Computed values

Compound & Space group & Case & Functional & Result \\
\hline
MgO & Fm-3m & Fe on Mg's site, charge +2, spin 2, about D4h symmetry & hybrid DFT (HSE06) & integrated spin density summed over all Fe sites 3.64 electrons; integrated spin density summed over all Mg sites 0.03 electrons; integrated spin density summed over all O sites 0.33 electrons \\
beta-Ga2O3 & C2/m & Fe on Ga's site next to S on O's site, charge 0, spin 5/2, on the O site with 3 Ga at a mean 1.91 Å and the Ga site with 6 O at a mean 2.00 Å, about C1 symmetry & r2SCAN on HSE06 geometries & integrated spin density summed over all Fe sites 4.13 electrons; integrated spin density summed over all Ga sites 0.05 electrons; integrated spin density summed over all O sites 0.66 electrons; integrated spin density summed over all S sites 0.15 electrons \\